Simulation summary

[RPBE//r²SCAN+rVV10] TiO2 termination of the clean tetragonal SrTiO3(001) surface, etch step *TiF2 + HF(g) → *TiF2-F + H (on 1 O) (HF splitting its H-F bond; once the site has reacted with 2 HF), surface unit cell of 1.21 nm² (remark: not checked against measurements; a barrierless path may exist; a lower path may exist; the reference surface relaxed to a lower form): relative energy of the transition state, with the separated reactants as zero = 0.08 eV
[DD-PBE0 on HSE06 geometries] monoclinic ZrO2 (P21/c, #14), substitutional Cr on the Zr site, charge -1, spin 3/2, about C1 symmetry, nucleus: Cr with 6 O at 1.93 to 2.23 Å, part of the defect and with the most spin (remark: not checked against measurements): ⁵³Cr quadrupole coupling constant = 6.37 MHz
[B3LYP-D4/C-PCM] fourth intermediate in the aqueous cleavage of the Si-O bond of SiF3-OAl(OH)3⁻ (a cluster model of a silicate of Al) by HF, 3 further explicit waters, etchant at 1 mol/L, associative path; at this point: adduct: silicon–oxygen separation along the bond to the leaving group = 1.903 Å
[HSE06 on r²SCAN geometries] amorphous indium gallium oxide with an atomic In:Ga ratio of 2:1, Ga atom (bonded to 6 O; to 5 O without the defect; 2.52 Å from the defect) at an O vacancy holding two H (charge +2; as one H on metal and a hydroxyl; the missing O was bonded to 1 In and 2 Ga; nearest metals Ga at 1.8 Å, Ga at 2.0 Å, In at 2.6 Å, In at 3.3 Å and In at 3.3 Å) (remark: such values missed their lab check; a learned potential made the glass; includes a lasting rearrangement of the glass): ⁷¹Ga quadrupole coupling C_Q (eQV_zz/h) = 24.8 MHz
[optB88-vdW//rev-vdW-DF2] SiH2Cl2 adsorbed on a Ni/Si-terminated NiSi(111) slab already carrying 1.9 Me-amd per nm², 1.54 nm² cell, Me-amd: N,N'-dimethylacetamidinate (remark: the same calculation in rev-vdW-DF2 missed its lab check on clean surfaces; an adsorbed state may be short-lived; the search may have missed a lower arrangement of the layer; the clean surface's cell may differ in width): coverage-induced change in adsorption energy from the clean surface (positive if weaker) = -0.23 eV
[DFT-PBEsol] Ti in place of Ta in the a-Ta2O5 stack between TiN(001) electrodes, with an added 5.2 O/nm², 2.6 angstrom from the electrode's outer atomic plane at interface no. 1, bonding partners 1 N and 6 O, 8.6×10¹³ per square centimetre (remark: one site in one model; only its sign was checked against measurements): ΔSBH for electrons (positive = increase in effective work function) = 0.14 eV
[DFT (LDA)] tetragonal (P42/nmc) Hf0.5Zr0.5O2 with Y on 3.12% of the cation sites and P on 3.12% of the cation sites, stress-free, one quasi-random Hf15Zr15YPO64 cell (remark: the same calculation in r2SCAN+rVV10 missed its lab check; linear only in small fields; functionals disagree widely): direction-averaged clamped-strain static permittivity = 39.9, smallest principal static relative permittivity, strain-clamped = 25.9, median principal value of the static relative permittivity tensor, constant strain = 45.4, highest principal static relative permittivity at constant strain = 48.5
[DFT (r2SCAN)] interstitial H near the interface of SiO2 on relaxed Si0.25Ge0.75(001), depth 8.6 Å in Si0.25Ge0.75 from interface 1, 1 Ge + 1 Si neighbours for q = +1, 1 Si for q = -1 (remark: one site in one model; the same calculation in HSE06 missed its lab check): U_eff (q = 0) = -0.37 eV
[r²SCAN+rVV10 on rescaled r²SCAN geometries] NbB2 (P6/mmm, #191), F at an interstitial site, lowest-energy site, F coordinated by 1 B, relative to gas-phase F2 (remark: not checked against measurements; the real crystal is probably full of vacancies, unlike this ideal one): solution energy E_sol excluding zero-point energy = 3.22 eV, solution energy E_sol with r²SCAN ZPE = 3.27 eV
[ωB97X-D3(BJ)] gas-phase adduct of TaF5 with CH3SH preceding protonolysis to Ta(CH3S)F4 and HF, spin singlet: H–F separation for the bond created by the reaction = 2.75 Å, H-F Mayer bond order (bond formed by the reaction) = 0.00
[DFT (r2SCAN)] amorphous gallium zinc oxide with an atomic Ga:Zn ratio of 5:1, O atom (bonded to 3 Ga; 3.60 Å from the defect) at interstitial H (charge +1; as a hydroxyl; nearest metals Ga at 2.4 Å, Ga at 2.5 Å, Ga at 2.7 Å, Ga at 3.1 Å and Ga at 3.4 Å) (remark: such values missed their lab check; a learned potential made the glass; includes a lasting rearrangement of the glass): C_Q (e²qQ/h) of ¹⁷O = 6.36 MHz, asymmetry parameter of the nuclear quadrupole interaction = 0.31
[G0W0@ωB97X-D3(BJ)//ωB97X-D3(BJ)] gaseous InMe2(NiPr2), name: (diisopropylamido)dimethylindium (remark: not checked against measurements): ionisation energy of occupied level 14, counted from the highest, degenerate levels grouped = 19.5 eV, ionisation energy of occupied level 15, counted from the highest, degenerate levels grouped = 21.4 eV, ionisation energy of occupied level 16, counted from the highest, degenerate levels grouped = 22.1 eV, ionisation energy of occupied level 17, counted from the highest, degenerate levels grouped = 22.4 eV, ionisation energy of occupied level 18, counted from the highest, degenerate levels grouped = 23.6 eV, ionisation energy of occupied level 19, counted from the highest, degenerate levels grouped = 23.7 eV
[r²SCAN+rVV10] amorphous phase of Al2O3, one triplet O2 molecule, at the top of the barrier in one periodic cell's bottleneck, closest contact 2.02 Å between O of the gas and Al of the glass, opening centred 1.2 Å from the nearest atom of the undisturbed structure (remark: a learned potential made the glass; bonds of the glass change; the search can miss sites where the gas takes an electron or reacts; for the intact gas, which may also react with the glass; what the saddle joins is unconfirmed; the barrier is only a lower bound for its path; the gas is partly an ion, which semilocal DFT favours; some of the gas's spin passes to the glass; a lower path may be missing): total Bader charge of the molecule = -0.61 e, spin moment on the molecule normalized to the free-molecule value = 0.70, molecular bond distance d_mol = 1.307 Å, largest single-atom displacement of the glass network = 1.21 Å, glass deformation energy E_def = 4.03 eV, residual strain energy E_strain after removing the gas = 0.37 eV
[r²SCAN on r²SCAN+rVV10 geometries] amorphous SiCN:H with a hydrogen content of 21 at.% (simulation cell Si46N32C26H28), reaction Si-N + HCl → Si-Cl + H-N of one molecule with one Si-N bond, at a single typical bond 1.73 Å long, where the attacked Si has 1 Si–H, 2 Si–N and 1 Si–C bonds and the leaving N has 3 N–Si bonds, the reacting one at 123° and 126° to the others (remark: the same calculation in r2SCAN+rVV10 missed its lab check on reaction energies; the glass is a bond-switching model; other bonds change too; this glass's gap and easiest reactions may be those of defects; the molecule splits at another bond first; the attacked bond doesn't fully break): ΔE_rxn (vs. free molecule + empty glass, negative = favourable) = 2.62 eV
[hybrid DFT (HSE06)] monoclinic HfO2, defect pair of a vacant O site and substitutional Mg on the Hf site, O site type: 3 × Hf at mean 2.08 Å, spin polarization 1 μB at q = +1 and 0 μB at q = 0 (remark: one charge is never the lowest (negative U); such values missed their lab check): effective harmonic phonon energy of the q = +1 potential energy curve in the +1/0 configuration coordinate diagram = 28 meV, lattice relaxation energy in charge state 0, starting from the relaxed structure of charge state +1 = 1.54 eV, dimensionless Huang–Rhys coupling constant S for the defect relaxing in charge state 0 from its charge +1 geometry = 42, effective harmonic phonon energy of the q = 0 potential energy curve in the +1/0 configuration coordinate diagram = 33 meV, 0 K emission peak width (FWHM) for capture of a CBM electron by the +1 charge state = 0.59 eV
[DD-r²SCAN] zinc-blende SiGe (F-43m), P on Si's site next to a vacancy of Ge, an ordered alloy, net spin 1 μB at charge 0 and 0 μB at charge -1 (remark: the same atoms are lower as another defect; a lower electronic state was found; such values missed their lab check): lattice relaxation energy in charge state 0, starting from the relaxed structure of charge state -1 = 0.21 eV, dimensionless Huang–Rhys coupling constant S for the defect relaxing in charge state 0 from its charge -1 geometry = 16, effective harmonic phonon energy of the q = 0 potential energy curve in the 0/-1 configuration coordinate diagram = 13 meV, lattice relaxation energy in charge state -1, starting from the relaxed structure of charge state 0 = 0.40 eV, dimensionless Huang–Rhys coupling constant S for the defect relaxing in charge state -1 from its charge 0 geometry = 24, effective harmonic phonon energy of the q = -1 potential energy curve in the 0/-1 configuration coordinate diagram = 16 meV
[ωB97X-D3(BJ)] the reactant complex of the gas-phase protolysis Hf(NH2)2Cl2 + NH3 → Hf(NH2)3Cl + HCl, singlet: relative entropy at 298 K and 1 bar (vs. separated reactants) = -146.1 J/(mol K), sum of Hirshfeld atomic charges Σq over the fragment from reactant 1 = -0.24 e
[LAK with a full core hole on r²SCAN geometries] amorphous indium gallium oxide with an atomic In:Ga ratio of 1:1, mean spectrum of 8 random O atoms, sample 6, generated by quenching, no defect introduced, smeared by 1 eV, energy axis anchored to the peak position measured for ZnO (remark: not checked against measurements; a learned potential made the glass): O K-edge XANES peak height (absolute cross section, peak 1 of 2) = 0.81 Mb, X-ray absorption cross-section σ at the 2nd of 2 O K-edge peaks = 0.90 Mb
[HSE06 on r²SCAN geometries] amorphous indium zinc oxide with an atomic In:Zn ratio of 1:3, Zn atom (bonded to 4 O; 3.36 Å from the defect) at an O vacancy holding one H (charge +1; as H on metal; the missing O was bonded to 4 Zn; nearest metals Zn at 1.9 Å, Zn at 2.0 Å, Zn at 2.1 Å, Zn at 2.7 Å and Zn at 3.4 Å) (remark: such values missed their lab check; a learned potential made the glass): ⁶⁷Zn NQCC (C_Q) = 31.7 MHz
[PBEsol on HSE06 geometries] 4H-SiC, defect pair of substitutional Ge on the Si site and substitutional B on the C site, 4H polytype, charge +1, spin 1, on the hexagonal site of Si and the quasi-cubic site of C, about C1 symmetry, nucleus: Si with 3 C at 1.87 to 1.88 Å and 1 B at 2.00 Å, 2.0 Å from the atom with the most spin (remark: the ground state is unsure): local spin population from Voronoi analysis = 0.062 electrons
[optB86b-vdW on r²SCAN geometries] ScAl (Pm-3m, #221), substitutional Hf on the Al site (remark: not checked against measurements): heat of solution of hafnium (references: bulk Hf and bulk Al) = 0.86 eV
[LAK on r²SCAN geometries] amorphous Ga-Zn oxide (Ga:Zn = 2:1), O atom (bonded to 2 Ga and 1 Zn; 3.97 Å from the defect) at an O vacancy (charge +2; the missing O was bonded to 2 Ga and 2 Zn; nearest metals Ga at 2.1 Å, Ga at 2.3 Å, Zn at 2.4 Å, Zn at 2.7 Å and Ga at 3.6 Å) (remark: such values missed their lab check; a learned potential made the glass): C_Q (e²qQ/h) of ¹⁷O = 4.27 MHz
[PBEsol ΔSCF on r²SCAN+rVV10 geometries] clean GaAs(110) surface, surface As atom (bonded to 3 Ga, and to Ga of the adsorbate; 0.2 Å below the adsorbate-free surface's top heavy atom) beside intact adsorbed GaEt3, 0.74 nm⁻² coverage (remark: its lab check passed, but had no case like this; its calibration, in a metal, may not carry over; at best metastable, as a reacted form is lower): E_B(As 3d5/2) (adsorbate-free surface E_vac = 0, calibrated to one experimental line) = 45.78 eV
[hybrid DFT (HSE06)] beta-Ga2O3 (C2/m), S on O's site, on the O site with 3 Ga neighbours at a mean 1.91 Å, net spin 0 μB at charge +4 and 1 μB at charge +3, in a metastable form at charge +4 (remark: it has rearranged away from the named sites; the same atoms are lower as another defect; a lower electronic state was found; one charge is never the lowest (negative U); one vibration describes it poorly; from an extrapolated curve; such values missed their lab check): dimensionless Huang–Rhys coupling constant S for the defect relaxing in charge state +3 from its charge +4 geometry = 81
[r²SCAN+rVV10] clean Ir(111) surface, P atom (bonded to 3 Cl, and to Ir of the surface) of intact adsorbed PCl3, 0.98 nm⁻² coverage (remark: at best metastable, as a reacted form is lower): internuclear distance of the phosphorus-chlorine bond = 2.04 Å, phosphorus–iridium bond distance to the surface = 2.16 Å, vertical position with respect to the top non-H surface atom prior to adsorption = 2.3 Å
[r²SCAN+rVV10//rev-vdW-DF2] the reaction CH3CH2CH2C* → CH3CH2CHC* + H* on Al-terminated Ni2Al3(10-11) (remark: the same calculation in rev-vdW-DF2 missed its lab check): forward barrier E_a,fwd, referenced to the adsorbed reactant = 1.18 eV
[RPBE//rev-vdW-DF2] reaction Zr(CH3O)(MeCp)2(CH3)* + H* → Zr(MeCp)2(CH3)* + CH3OH* on Si-terminated ZrSi2(021) (axes c < a < b) (remark: only an estimate, as no saddle converged): energy barrier measured from the isolated adsorbed reactants = 1.95 eV
[PW6B95-D3(BJ)//ωB97X-D3(BJ)] gas-phase oxidative addition Ru(C2H5)Cp(CO) + PH3 → RuH(C2H5)(PH2)Cp(CO) (remark: the same calculation in ωB97M-V missed its lab check on transition metals' reaction enthalpies): enthalpy of reaction at 298 K = -30.5 kJ mol⁻¹
[rev-vdW-DF2] α-cristobalite SiO2(101) slab bearing 4.9 single silanols (≡Si-OH) per square nanometer of surface, band of the O-H stretch of hydrogen-bonded OH bonded to Si (one mode per cell) at the reacting site before the step O-Ru(C5H5)* + H2O → O-Ru(OH)* + CpH (earlier: RuCp2 binds at O-H and loses Cp as CpH), 1.6 nm² supercell (remark: not checked against measurements): IR intensity per cell with the field normal to the surface = 20 km/mol
[ωB97M-V/SMD//B3LYP-D4 with 12 explicit outer waters] the aqueous equilibrium [TeO(H3SiO4)(OH)4]⁻ + H4SiO4 ⇌ [TeO(H3SiO4)2(OH)3]⁻ + H2O, ligand, in any protonation state: silicate (remark: not checked against measurements, and ωB97M-V/SMD's mean absolute error on binding constants is 2.5 log units): log10(K_eq) at T = 25 °C = 1.8, standard reaction Gibbs energy at 25 °C = -10.2 kJ mol⁻¹
[hybrid DFT (HSE06)] wurtzite GaN (P63mc), F on N's site next to Mn on Ga's site, charge +1, spin 5/2, about Cs symmetry, nucleus: N with 3 Ga at 1.90 to 1.92 Å and 1 Mn at 2.03 Å, 2.03 Å from the atom with the most spin: smallest-magnitude principal value of the ¹⁴N hyperfine tensor = 0.28 MHz, ¹⁴N principal hyperfine coupling constant (middle by magnitude) = 0.52 MHz, ¹⁴N hyperfine A-tensor eigenvalue with the largest absolute value = 1.28 MHz, core-polarization correction to the ¹⁴N Fermi-contact hyperfine coupling = -0.25 MHz
[r²SCAN molecular dynamics] WSe2, Se primary knock-on atom (PKA), 2H polytype, 3 W bonds, 150-atom cell, 0 K, lattice relaxed with r2SCAN+rVV10, recoil direction [-1 0.24 0.76 0.03], 38° from a bond, straight path passing 1.0 Å from the Se atom 3.1 Å ahead, single trajectory, initial kinetic energy 27.1 eV: potential energy increase ΔU with respect to the ideal lattice after 697.46 fs = 13.94 eV, potential energy increase ΔU with respect to the ideal lattice after 1042.46 fs = 11.87 eV